## the reaction Rh(MeCp)(chd)* + H* → Rh(chd)* + MeCpH* on Rh(211), MeCpH: 1-methylcyclopentadiene, chd: 1,3-cyclohexadiene
rev-vdW-DF2 results
remark: this method puts whole depositions too far uphill; an adsorbate's ring lies on the surface, and has nearly left its metal
reaction energy relative to isolated adsorbed species, without coadsorbate interactions: -1.71 eV

## reaction Al(EtCp)(CH3)2* → Al(CH3)2* + (EtCp)* on Al-terminated Ni2Al3(10-11)
RPBE//rev-vdW-DF2 results
remark: this method puts whole depositions too far uphill; an adsorbate's ring lies on the surface, and has nearly left its metal
reaction energy relative to isolated adsorbed species, without coadsorbate interactions: -0.54 eV